First-principles data

Formula & Case & Functional & Remark & IR intensity per cell with the field normal to the surface [km/mol] \\
\hline
hydroxylated bixbyite-phase In₂O₃(111) with 3.4 × 10¹⁴ bridging OH per cm² & band of the antisymmetric Hf-Cl stretch of Cl bonded to Hf (mixed with the antisymmetric In-O stretch of OH bonded to three In; the lower in wavenumber of 2 such; one mode per cell) at the reacting site after the step O-H* + HfCl4 → O-HfCl3* + HCl, 1.8 nm² cell & r2SCAN+rVV10 & not checked against measurements; the product may have lower forms; less sure, as it couples to atoms that were held & 1.2 \\